DFT results

Calculations on Nb4CuTe8 in F-43m, #216 with PET-OMat-S (machine-learned potential) yield a bulk modulus of 59 GPa.
Calculations on EuAuTeF in P4/nmm, #129 with PBEsol yield a bulk modulus of 62 GPa.
Calculations on Ca5Pt2Sn in I4/mcm, #140 with PBEsol yield a bulk modulus of 43 GPa.
With r2SCAN+rVV10, we obtain for lead(II) sulfide (PbS) in I4/mmm, #139 (remark: doubtful: two programs disagree under rev-vdW-DF2) a bulk modulus of 61 GPa. Experiment gives PbS (Fm-3m) a bulk modulus of 52.9 GPa.
Calculations on LiO2I in Cmcm, #63 with MACE-MPA-0+D3(BJ) (machine-learned potential) yield a bulk modulus of 35 GPa.
Calculations on Zr2Ta3NbN2 in P4mm, #99 with PET-OMat-S (machine-learned potential) yield a bulk modulus of 191 GPa.
Calculations on Sr2Pd4ZnSi3 in P-4m2, #115 with HSE06 yield a bulk modulus of 98 GPa.
Calculations on AgCu4NiSn2 in Pm, #6 with SevenNet-0 (machine-learned potential) yield a bulk modulus of 118 GPa.
With PET-OMat-S (machine-learned potential), we obtain for ZrPtSi3 in P2/m, #10 a bulk modulus of 144 GPa.
Calculations on TaCoPtAl5 in Pmm2 with HSE06 yield a bulk modulus of 156 GPa.
With EAM (force field), we obtain for WCuAl in Imma, #74 a bulk modulus of 171 GPa.
Calculations on HoTeH in P-6m2, #187 with PET-OMat-S (machine-learned potential) (remark: not the ground state) yield a bulk modulus of 70 GPa.